Computed values

Task: estimate the scalar-relativistic ωB97M-V result for an isolated N⁰–Mo⁰ atom pair (pair energy minus the sum of the isolated-atom energies, lowest state found) (remark: not checked against measurements).
Answer: interaction energy at a separation of 0.15 Å 9686.5 eV, interaction energy at a separation of 0.2 Å 5702.0 eV, interaction energy at a separation of 0.25 Å 3625.2 eV, interaction energy at a separation of 0.3 Å 2381.3 eV, interaction energy at a separation of 0.35 Å 1617.8 eV and interaction energy at a separation of 0.4 Å 1136.6 eV

Task: estimate the r2SCAN+rVV10 result for the reaction MoO2Cl2 → MoOCl2* + O* on bare TiC(100) surface (in-plane cell area 1.21 nm²) (remark: this method missed its lab check on barriers; a higher saddle may lie on the way).
Answer: barrier height measured from the adsorbed state 1.86 eV and transition-state energy relative to the separated reactants -1.76 eV

Task: estimate the HSE06 on r2SCAN+rVV10 geometries result for a 5-layer stack of MoS2 in AbA CaC AbA CaC AcA stacking (sites labeled bottom to top, uppercase for anions and lowercase for cations) (remark: not checked against measurements).
Answer: valence band edge E$_v$ at the zone centre relative to the vacuum above the top surface -5.729 eV, share of the VBM partial charge density in layer 1 from the bottom 6 %, share of the VBM partial charge density in layer 2 from the bottom 27 %, share of the VBM partial charge density in layer 3 from the bottom 41 %, share of the VBM partial charge density in layer 4 from the bottom 22 % and share of the VBM partial charge density in layer 5 from the bottom 3 %

Q: What does r2SCAN+rVV10 give for the reaction N-H* + Ru(tmm)(CO)3 → N-Ru(CO)3(tmm·H)* (Ru(tmm)(CO)3 = tricarbonyl(trimethylenemethane)ruthenium) at a full inhibitor layer of benzoic acid (bound by PhCOOH + NH2* → C7H5O2* + NH3; 4.3 per nm²), less one molecule per cell, on a-Si$_3$N$_4$ slab terminated by NH$_2$ (4.3 nm⁻²) and NH (4.3 nm⁻²) (in-plane cell area 1.16 nm²) (remark: not checked against measurements; from a constrained structure, not a true saddle; its edge-sharing tetrahedra may be unusually reactive; one patch of a glass that a learned potential made; the slab has a lower form; the true top may be higher)?
A: The transition-state energy relative to the separated reactants is 2.16 eV, the barrier height measured from the adsorbed state is 2.74 eV and the TS energy on the inhibited surface relative to that on the uninhibited surface, each at its best site is 1.79 eV.